{"compound": "Ag2ScInS4", "space_group": "I-4", "method": "r2SCAN", "electron effective mass [m_e]": 0.39}
{"compound": "rhombohedral Tl2Ga2SSe3", "space_group": "R3m", "method": "r2SCAN+D3(BJ)", "electron effective mass [m_e]": 0.09}